Q: What does r2SCAN on HSE06 geometries give for a complex of an O vacancy and a Si atom occupying a Hf lattice site (VO–SiHf) in monoclinic HfO2 (charge -1, spin 1/2, on the O site with 3 Hf at a mean 2.08 Å, about C1 symmetry, nucleus: O with 1 Si at 1.70 Å and 2 Hf at 2.08 to 2.19 Å, 1.7 Å from the atom with the most spin) (remark: in a test radical the isotropic part was over 25% off the all-electron value)?
A: The ¹⁷O A_iso is -32.9 MHz and the ¹⁷O dipolar hyperfine coupling T (A∥ = a_iso + 2T) is -6.35 MHz.

Task: estimate the r2SCAN on HSE06 geometries result for a complex of interstitial O and a Zr atom occupying a Si lattice site (O(i)–Zr(Si)) in alpha-quartz SiO2 (P3_221, No. 154) (charge +2, spin 1, about C1 symmetry, nucleus: O with 1 Si at 1.62 Å and 1 Zr at 1.94 Å, 2.62 Å from the atom with the most spin) (remark: in a test radical the isotropic part was over 25% off the all-electron value).
Answer: ¹⁷O A_iso -4.89 MHz and ¹⁷O dipolar hyperfine coupling T (A∥ = a_iso + 2T) -3.21 MHz

Q: What does r2SCAN on HSE06 geometries give for a complex of a N atom occupying an O lattice site and a N atom occupying an O lattice site (NO–NO) in sapphire (Al2O3) (charge +1, spin 1/2, about C1 symmetry, nucleus: O with 4 Al at 1.85 to 2.00 Å, 2.68 Å from the atom with the most spin) (remark: in a test radical the isotropic part was over 25% off the all-electron value)?
A: The ¹⁷O A_iso is -10.2 MHz and the ¹⁷O dipolar hyperfine coupling T (A∥ = a_iso + 2T) is -4.85 MHz.